## WO(g) + e⁻ → W(g) + O⁻(g)
B2GP-PLYP-D3(BJ)//ωB97X-D3(BJ) results
remark: not checked against measurements; includes a large, rough spin-orbit shift; a ground state's spin is unsure
thermochemical threshold at 0 K: 6.26 eV

## gas-phase reaction TeH(SMe) → TeH + SMe
PBE0-D3(BJ) results
remark: not checked against measurements; spin-orbit coupling is treated only roughly
bond dissociation enthalpy at 298 K: 204.8 kJ mol⁻¹
entropy of reaction, ΔS_rxn (T = 298 K, P = 1 bar): 133 J/(mol K)

## HBr on clean amorphous InGaZnO₄, coverage 0.86 per nm², reacted: split into Br (on Zn) and H (on O), 1 Br-H bond opened
HSE06-D3//r2SCAN+rVV10 results
remark: not checked against measurements; one small patch, and a learned potential made the glass
energy change on reactive adsorption of the gas-phase molecule (negative if exothermic): -2.88 eV

## amorphous SiO₂ with 4.1 × 10¹⁴ OH groups/cm², reaction O-H* + InMe3 → O-InMe2* + CH4 (first ligand exchange), 1.45 nm² supercell
r2SCAN+rVV10 results
remark: one patch of a glass that a learned potential made
position of the slab's highest filled level on the vacuum scale prior to the reaction step: -8.14 eV
position of the initial slab's lowest empty electronic state relative to E_vac: -1.94 eV
change in the supercell dipole moment along the outward surface normal from the pre-reaction surface to the TS: 0.08 e Å

## bare C54-TiSi2(001), reaction HfCl4 → HfCl4* (between the inhibitors) at a full inhibitor layer of bis(dimethylamino)dimethylsilane (bound by SiMe2(NMe2)2 → SiC4H12N* + C2H6N*; 1.3 per nm²), 1.57 nm² cell, gas at 10 Pa
transition-state theory on rev-vdW-DF2//r2SCAN+rVV10 results
remark: not checked against measurements; from a constrained structure, not a true saddle; the slab has a lower form; the top may be a constrained point on the way into the layer; with estimated vibrations
log10 of the net turnover frequency in s⁻¹ at 150 °C, neglecting competing reactions: 0.1
log10 of the net turnover frequency in s⁻¹ at 250 °C, neglecting competing reactions: 0.0
log10 of the net turnover frequency in s⁻¹ at 350 °C, neglecting competing reactions: 0.0

## an extra Be atom in amorphous Ta36Si14N50, relaxed from the largest voids, mean over sites
r²SCAN results
remark: a learned potential made the glass
local magnetic moment of Be at the transition state of the lowest-barrier jump: 0.0 μB
d_min(Be–X), X = any atom, at the lowest-energy-barrier saddle point: 1.62 Å

## bcc Mo Σ17 (1 5̄ 5)/(7̄ 1̄ 1) asymmetric grain boundary (61.9°) with interstitial C, site no. 3 of 64 in order of increasing energy from a machine-learning potential, 0.71 solutes per nm²
r²SCAN results
remark: not checked against measurements
ΔE_seg (reference: solute at its most stable site in bulk Mo, negative = favourable): -1.82 eV

## SiCl₂ on θ = 0.25 ML O (fcc hollows, 2×2) on Ir(111), molecular adsorption, coverage 0.98 nm⁻²
vdW-DF2 results
remark: a bond of the surface opens
shortest Si_ads–O_surf bond distance: 1.63 Å

## beta-Ga2O3 (C2/m), Au on Ga's site, in its lowest form at each charge
HSE06 results
remark: not checked against measurements
charge-state +2 relaxation volume, Fermi level pinned to the valence band edge: 4.2 Å³
trace of the relaxation volume tensor for q = +2, EF at the CBM: 19.0 Å³
change in formation energy per unit tensile biaxial strain in the (001) plane for charge state +2 with the Fermi level at the valence band maximum: -59 meV/%
formation energy strain slope, uniaxial tension ∥ [100], q = +2, EF − E_VBM = 0: 11 meV/%

## amorphous HfO₂ with 6.7×10¹⁴ OH/cm², reaction O-[C6H11]* + HfCp(NMe2)3 → O-Hf(C5H5)(NMe2)2* + [C6H11]NMe2 (HfCp(NMe2)3 = (cyclopentadienyl)tris(dimethylamido)hafnium) at a full inhibitor layer of 3-hexyne (bound by hexyne + H* → C6H11*; 2.5 per nm²), less one molecule per cell,, 1.19 nm² supercell
optB88-vdW//r2SCAN+rVV10 results
remark: not checked against measurements; one patch of a glass that a learned potential made
adsorbed-product state energy with respect to the isolated reactants: -2.10 eV
overall reaction energy, separated reactants to separated products: -1.25 eV

## surface dissociation step NiCl₂* + * → NiCl* + Cl* on Ni/Si-terminated NiSi(111)
RPBE//rev-vdW-DF2 results
remark: it probably has a faster way to split
intrinsic activation energy of the surface step, from the adsorbed reactant: 0.18 eV
transition-state energy relative to the gas-phase reactant: -2.77 eV

## Heusler MgNi₂In
TASK results
remark: not checked against measurements
Sharvin conductance per unit area through the (001) plane: 0.959 ×10¹⁵ S/m²
Sharvin conductance per unit area through the (110) plane: 0.985 ×10¹⁵ S/m²
Sharvin conductance per unit area through the (111) plane: 1.02 ×10¹⁵ S/m²
ballistic conductance per area, mean over all planes: 0.988 ×10¹⁵ S/m²

## P-substituted Si₃Ge (P-4m2 host, 0.694% P occupancy of the Si sites, 2.5×10²⁰ dopants per cm³), ordered alloy, periodic array of neutral dopants, site beside 4 Si, at the undoped r2SCAN lattice, site symmetry -42m, no spin-orbit coupling
TASK on r2SCAN geometries results
remark: the same calculation in HSE06 missed its lab check; another form is close in energy, and other methods may prefer it
calculated change in Eg on adding as many electrons to the undoped host in jellium: -0.010 eV

## lone Ir atom adsorbed on Rh(111) with both in-plane lattice constants expanded by 3%
transition-state theory on r2SCAN+rVV10 with PBEsol's prefactor results
remark: not checked against measurements; functionals disagree on its spin; the slab's magnetism may be an artefact
k_hop per path along the easiest direction (T = 25 °C): 1.6e+08 s⁻¹
k_hop per path along the easiest direction (T = 100 °C): 1.2e+09 s⁻¹
k_hop per path along the easiest direction (T = 250 °C): 1.1e+10 s⁻¹
k_hop per path along the easiest direction (T = 400 °C): 4e+10 s⁻¹

## surface dissociation step CH₃CH(CH₂)NCH* + * → CH₃CH(CH)NCH* + H* on Al/Co-terminated CoAl(110)
harmonic transition-state theory on r2SCAN+rVV10//rev-vdW-DF2 results
remark: the same calculation in rev-vdW-DF2 missed its lab check on barriers; the slab's lower magnetic state isn't used
log10(kf/s⁻¹) at 200 °C: 7.6
log10(kf/s⁻¹) at 300 °C: 8.6
log10(kf/s⁻¹) at 400 °C: 9.3
log10 of the site-normalized backward rate constant in s⁻¹ at unit coverages, 300 °C: 8.2

## Heusler ScPd₂Sn (Fm3̄m, #225), r2SCAN-relaxed structure
r2SCAN + Boltzmann transport with a constant mean free path results
remark: not checked against measurements
transverse ordinary magnetoresistance Δρ/ρ0 (three-axis mean, B × mean free path = 100 T·nm): 1.1 %
transverse ordinary magnetoresistance Δρ/ρ0 (three-axis mean, B × mean free path = 1000 T·nm): 33 %
longitudinal orbital MR (three-axis average, field × mean free path = 100 T nm): 0.78 %
longitudinal orbital MR (three-axis average, field × mean free path = 1000 T nm): 21 %

## non-polar Pbcn phase of Hf₀.₅Zr₀.₅O₂ with 3.12% of the cations replaced by Y and 3.12% by Ta, relaxed lattice parameters and positions (zero stress), one Hf₁₅Zr₁₅YTaO₆₄ SQS, no configurational averaging
r2SCAN+rVV10 results
ECN(Y): 5.9
average bond distance of Y to its bonded neighbors: 2.230 Å
ECN(Hf): 5.8
average bond distance of Hf to its bonded neighbors: 2.080 Å
ECN(Zr): 5.8
average bond distance of Zr to its bonded neighbors: 2.095 Å

## MgO (Fm-3m), vacancy of O next to interstitial H, charge +1, Oh symmetry
RPBE at r2SCAN's lattice results
remark: the H fills the vacancy
average distance between the defect H atom and 6 neighboring Mg atoms: 2.189 Å

## hydrogenated amorphous silicon carbonitride (SiCN:H) with 21% H (modelled as Si46N32C26H28), reaction Si-N + HF → Si-F + H-N of one molecule with one Si-N bond, at one 1.81 Å bond picked for a low transition state, with the attacked Si bonded to 2 N and 2 C, and the leaving N to 3 Si at angles of 95° and 130° to the bond
PBE0-D3(BJ) on r2SCAN+rVV10 geometries results
remark: the same calculation in r2SCAN+rVV10 missed its lab check on reaction energies; the glass is a bond-switching model; this glass's gap and easiest reactions may be those of defects
overall reaction energy from the free gas molecule and guest-free glass to the product (negative if downhill): -1.18 eV

## LaF₃(0001) slab, reaction La(NMe2)* + F* + Ga(NMe2)3(g) → La(NMe2)2* + GaF(NMe2)2(g) at a top La atom (originally bonded to 9 F), 1.33 nm² surface cell
RPBE//r2SCAN+rVV10 results
remark: not checked against measurements; a state may be metastable
ΔE_rxn for the ligand-uptake step: 1.45 eV

## 4H-SiC (P63mc), N migration by the interstitial mechanism, path: the lowest for long-range travel within one plane, charge -1
PBEsol results
remark: a rival form or path lies close; not checked against measurements
migration volume ΔVm = ∂Em/∂P: 1.2 Å³
slope of migration energy vs. tensile biaxial strain in the (001) plane: 26 meV/%
minimum strain derivative of the migration barrier over orientations, uniaxial stress along [100] (tensile strain positive): -50 meV/%
maximum strain derivative of the migration barrier over orientations, uniaxial stress along [100] (tensile strain positive): 132 meV/%

## monoclinic P21/c Hf₀.₂₅Zr₀.₇₅O₂ with 12.5% cation-site Gd doping and 3.12% of O sites vacant for charge compensation, relaxed lattice parameters and positions (zero stress), one Zr₂₁Hf₇Gd₄O₆₂ SQS, no configurational averaging
HSE06 results
remark: not checked against measurements
tr(ε∞)/3: 4.34

## CuBr₂⁺ → CuBr⁺ + Br (gas phase)
ωB97M-V//ωB97X-D3(BJ) results
remark: not checked against measurements; the double hybrid and the other functionals disagree; a ground state's spin is unsure
reaction energy for dissociation at 0 K: 1.45 eV

## the aqueous cleavage of the Ge-O bond of GeCl2(OH)-OGeH3 (a cluster model of GeO2) by acid hydrolysis with H3O⁺, 3 further explicit waters, etchant at 1 mol/L, associative path
LC-ωPBE-D3(BJ)/SMD//B3LYP-D4 results
remark: this method missed its lab check
Gibbs energy change ΔG for forming the prereaction complex from the separated reactants at 25 °C: 32.0 kJ mol⁻¹
Gibbs free energy change at 25 °C from the separated reactants to transition state 1 (Ge-O bond-forming step): 56.1 kJ mol⁻¹
relative Gibbs energy of intermediate 1 (adduct, 25 °C, separated reactants = 0): 56.2 kJ mol⁻¹
relative Gibbs energy of the adduct INT2 (25 °C, separated reactants as zero): 49.9 kJ mol⁻¹
Gibbs free energy of the third intermediate (adduct) relative to the separated reactants at 25 °C: 46.0 kJ mol⁻¹
relative Gibbs energy of TS4 (Ge-O bond breaking, 25 °C, separated reactants set to zero): 62.5 kJ mol⁻¹

## bare Ru(0001), reaction C5H14NSi* + H2O → SiMe3(NMe2) + OH* at a full inhibitor layer of (dimethylamino)trimethylsilane (bound by SiMe3(NMe2) → SiC5H14N* + ½ H2; 1.9 per nm²), 1.57 nm² cell
r2SCAN+rVV10 results
Bader atomic charge of the C atom taking part in the reaction, at the transition state: -1.17 e
Bader atomic charge of the N atom taking part in the reaction, at the transition state: -1.39 e
Bader atomic charge of the O atom taking part in the reaction, at the transition state: -1.14 e
Bader atomic charge of the H atom taking part in the reaction, at the transition state: 0.44 e

## oxygen interstitial (O_i) in a-In-Ga-Zn-O with In:Ga:Zn = 1:1:4, at a site where it rests at charge 0 as a peroxide ion, with O bonded to Zn at 1.94 Å, Zn at 2.02 Å, Zn at 2.26 Å, and O bonded to In at 2.11 Å, In at 2.19 Å
HSE06 (relaxed in HSE06) results
remark: a learned potential made the glass; not checked against measurements, and a related check on crystals missed; one site in one model
effective correlation energy U_eff: -1.33 eV

## Cs (single atom) / free-standing pristine 1L 1T-HfSe₂
rev-vdW-DF2 on r2SCAN+rVV10 geometries results
remark: the same calculation in r2SCAN+rVV10 missed its lab check; may not be converged
transition-state energy relative to the isolated atom, for passage through the sheet: 4.28 eV

## non-crystalline SiC hydrogenated to 42 at.% H (cell formula Si₄₀C₄₄H₆₀), reaction Si-H + HF → Si-F + H2 of one molecule with one Si-H bond, at one 1.49 Å bond selected for a low transition-state energy, attacked Si coordinated by H (1.49 Å) and three C (1.86, 1.90 and 1.92 Å), leaving H by 1 Si
rev-vdW-DF2 on r2SCAN+rVV10 geometries results
remark: barely checked against measurements; the glass is a bond-switching model; probably about 0.2 eV too low, to judge by coupled cluster on molecules
ΔE‡ (relative to the separated gas molecule and glass): 0.77 eV
ETS − E(lowest state of the molecule beside the bond): 1.12 eV

## a-InZnO (In:Zn = 1:3), O atom (bonded to 1 In and 3 Zn; 3.48 Å from the defect) at an O vacancy holding one H (charge -1; as H on metal; the missing O was bonded to 1 In and 3 Zn; nearest metals Zn at 1.5 Å, Zn at 1.7 Å, Zn at 1.8 Å, Zn at 2.6 Å and Zn at 2.9 Å)
LAK on r2SCAN geometries results
remark: such values missed their lab check; a learned potential made the glass; metals trap two of the electrons, and in HSE06 such forms are almost never as stable as charge +1; the sign means little, as η is near 1
¹⁷O quadrupolar coupling constant C_Q: -2.15 MHz

## Ti at the coincidence interface of Cu(111) with Ti(0001), solute coverage 1 atom per 0.66 nm², 4:3 coincidence cell, 30° rotation, Ti strained -0.6% and -0.6%
r²SCAN results
remark: this method missed its lab check; an idealized interface, with no sites tried inside the Ti; the conductor would break within itself first
Rice-Wang change in work of separation per solute atom, solute on the Cu fracture surface (negative if embrittling): 0.07 eV
change in the Griffith work of interfacial separation due to the solute (solute on the Cu fracture surface): 0.02 J/m2

## Si–N bond cleavage in Si(OH)₃-NH₂ (silicon nitride cluster model) via acid hydrolysis with aqueous H₃O⁺, 1 further explicit water, etchant at 1 mol/L, associative path
PBE0-D3(BJ)/SMD//B3LYP-D4 results
remark: this method missed its lab check; with so few waters the separated reactants lie too high, so the etchant seems too reactive; ωB97M-V's Si-N barriers are far below those from measured etch rates
ΔG‡ at 25 °C (maximum rise in G from the reactants or any prior minimum): 41.2 kJ mol⁻¹
log10 of the pseudo-first-order Eyring rate constant per bond in s⁻¹ at 25 °C and 1 mol/L etchant: 5.6

## the aqueous conversion of [NbO(O2)(OH)3(H2O)]²⁻ (pentagonal bipyramidal, singlet, ligand bound by 2 O) to [Nb(O2)(OH)5]²⁻ (pentagonal bipyramidal, singlet, ligand bound by 2 O), balanced by liquid water; ligand, in any protonation state: peroxide
ωB97M-V/SMD//B3LYP-D4 with 12 explicit outer waters and a learned potential's vibrations results
remark: not checked against measurements; unsure by about 10 kJ/mol
standard ΔG at 25 °C: 10.0 kJ mol⁻¹